According to EAM (force field), trigonal Co₂NiPd₃ in P3m1 has an elastic stiffness coefficient c44 of 44.13 GPa, an isotropic Poisson ratio (VRH) of 0.358, an aggregate compressional wave velocity V_P of 4.819 km/s, a S-wave velocity of the polycrystalline material of 2.267 km/s and an elastic Debye temperature θ_D of 321.7 K.